Computed values

At the LDA level, TiHfCAs (P6₃mc, no. 186) shows a density of states N(E) averaged over approximately E_F ± 0.2 eV of 0.650 states/eV per atom.

According to r2SCAN+SOC, Cu₅Si (R32, no. 155) has a density of states N(E) averaged over approximately E_F ± 0.2 eV of 0.274 states/eV per atom.

According to r2SCAN, TaZrCrRu (P4mm, no. 99) (lattice fixed to that of TaNbCrRu) has a density of states N(E) averaged over approximately E_F ± 0.2 eV of 0.506 states/eV per atom, an average v_F of 5.073 10⁵ m/s, a spin polarisation near the Fermi level of -50.01 % and a maximum spin magnetic moment on a single atom of 1.040 Bohr magnetons.

At the PBEsol level, CoNi₂AgAl₄ (P4/mmm, no. 123) shows a density of states N(E) averaged over approximately E_F ± 0.2 eV of 0.529 states/eV per atom, a polycrystalline shear modulus in the Voigt-Reuss-Hill approximation of 59.63 GPa, a Young's modulus E in the Hill approximation of 159.0 GPa, an elastic stiffness c11 of 272.4 GPa, an elastic stiffness c12 of 65.26 GPa and an elastic stiffness c13 of 144.8 GPa.

According to LDA, La₃CoSn (Pm3̄m, no. 221) (ε_biax = -1.6% in the (111) plane) has a density of states N(E) averaged over approximately E_F ± 0.2 eV of 0.750 states/eV per atom, an E(ε) − E(0) of 5.316 meV/atom and an average of the two in-plane principal stresses (tension taken as positive) of -1.930 GPa.

At the PBEsol+D3(BJ) level, Ge7C (Amm2) shows a density of states N(E) averaged over approximately E_F ± 0.2 eV of 0.135 states/eV per atom.

According to AM05, TaHfWMo (F4̄3m, no. 216) (lattice fixed to that of TaNbWMo) has a density of states N(E) averaged over approximately E_F ± 0.2 eV of 1.046 states/eV per atom and an average v_F of 5.955 10⁵ m/s.

At the OFR2 level, NiAl (P2₁3, no. 198) shows a density of states N(E) averaged over approximately E_F ± 0.2 eV of 0.350 states/eV per atom.

At the HSE06 level, SrPdRuGe2 (I-4m2) shows a density of states N(E) averaged over approximately E_F ± 0.2 eV of 0.237 states/eV per atom, a polycrystalline shear modulus in the Voigt-Reuss-Hill approximation of 61.27 GPa, a Young's modulus E in the Hill approximation of 149.6 GPa, an elastic stiffness c11 of 194.0 GPa, an elastic stiffness c12 of 70.14 GPa and an elastic stiffness c13 of 54.73 GPa.

According to AM05, BaCuGaGe₂ (I4̄m2, no. 119) has a density of states N(E) averaged over approximately E_F ± 0.2 eV of 0.280 states/eV per atom.

At the OFR2 level, AgCuPS₄ (I4̄, no. 82) (ε_biax = -4.5% in the (001) plane) shows a density of states N(E) averaged over approximately E_F ± 0.2 eV of 0.937 states/eV per atom.

At the HISS+SOC level, Cu₄SnSb (P4/mmm, no. 123) (lattice fixed to that of Ag₄SnSb) shows a density of states N(E) averaged over approximately E_F ± 0.2 eV of 0.279 states/eV per atom.

According to r2SCAN-L, Pt₇Sn (Fm3̄m, no. 225) has a density of states N(E) averaged over approximately E_F ± 0.2 eV of 1.170 states/eV per atom.

According to LDA, alpha-Ti (P6₃/mmc, no. 194) (under +3.6% shear between [0001] and [112̄0]) has a density of states N(E) averaged over approximately E_F ± 0.2 eV of 1.252 states/eV per atom, an average v_F of 2.473 10⁵ m/s, an E(ε) − E(0) of 2.537 meV/atom and a shear component of the stress tensor of 1.243 GPa.

At the LDA level, ZrNi₂P₂ (I4/mmm, no. 139) (+1% biaxial strain parallel to (100), zero out-of-plane strain) shows a density of states N(E) averaged over approximately E_F ± 0.2 eV of 0.421 states/eV per atom.

At the LAK level, YRh₂B₂ (Fddd, no. 70) (lattice fixed to that of CaRh₂B₂) shows a density of states N(E) averaged over approximately E_F ± 0.2 eV of 0.390 states/eV per atom.

According to WC, LaNiZn (P4/nmm, no. 129) has a density of states N(E) averaged over approximately E_F ± 0.2 eV of 0.730 states/eV per atom.

According to rMS-RPBEl, LaCoNiAs₂ (I4̄m2, no. 119) (-3% [001] uniaxial strain) (remark: doubtful: it relaxed to a cell whose proportions differ from the given one's by over 8%) has a density of states N(E) averaged over approximately E_F ± 0.2 eV of 0.558 states/eV per atom, a spin polarisation near the Fermi level of -20.18 %, a maximum spin magnetic moment on a single atom of 1.297 Bohr magnetons, an E(ε) − E(0) of 2.489 meV/atom and a tension-positive uniaxial stress of -1.482 GPa.

According to WC, MgRuSn (Pmmm, no. 47) has a density of states N(E) averaged over approximately E_F ± 0.2 eV of 0.471 states/eV per atom and an average v_F of 6.456 10⁵ m/s.

At the r2SCAN level, Li2MgSnTe4 (P2/m) shows a density of states N(E) averaged over approximately E_F ± 0.2 eV of 0.382 states/eV per atom.

At the rMGGAC level, LiAgZnIn (F-43m) (on the lattice of PdAgZnIn) shows a density of states N(E) averaged over approximately E_F ± 0.2 eV of 0.228 states/eV per atom and an average v_F of 12.99 10⁵ m/s.

At the PBEsol level, Pb₂Si₃C₄Ge (R3m, no. 160) (P = 6 GPa) shows a density of states N(E) averaged over approximately E_F ± 0.2 eV of 0.126 states/eV per atom.

According to vdW-DF3-opt2, Ti₂TaVGe₂ (P4̄m2, no. 115) (lattice fixed to that of Ti₂ZrVGe₂) has a density of states N(E) averaged over approximately E_F ± 0.2 eV of 0.602 states/eV per atom.

At the LAK level, HfPdAgAl (F4̄3m, no. 216) shows a density of states N(E) averaged over approximately E_F ± 0.2 eV of 0.357 states/eV per atom and an average v_F of 5.319 10⁵ m/s.